compound  case  functional  remark  minimum O-Ga distance between adsorbate O and surface Ga [Å]  maximum change in O–H bond length upon adsorption [Å]
OH on H-covered GaN(0001) where H occupies 3/4 of the top-layer Ga atoms  molecularly adsorbed at 0.95 per nm²  r2SCAN+rVV10  a self-trapped state could be lower; the gap nearly closes, so it's sensitive to the cell and method; the slab has an unscreened polarization field; at best metastable, as a reacted form is lower in r2SCAN+rVV10; a bond of the surface opens  1.80  -0.012